DFT results

formula, symmetry, case, theory, E_surf [J/m^2]
HfZr2C2, #15, (10-1) facet, DFT-r2SCAN, 1.8
CsI3, Pnma, (100) surface, r2SCAN+rVV10, 0.2
NbSe3, #11, (10-1) facet, r2SCAN+rVV10, 0.2
Sr9Ca17PbO27, R3m, (01-12) surface, DFT-r2SCAN, 0.6
Cu2SnTe3, Cc, (101) surface, r2SCAN+rVV10, 0.4
Hf4C2N, C2/m, (100) surface, DFT-r2SCAN, 2.5
Sr2CaMoO6, #14, (11-3) facet, DFT-r2SCAN, 1.0
Ca3Bi2O, #55, (120) facet, r2SCAN+rVV10, 0.7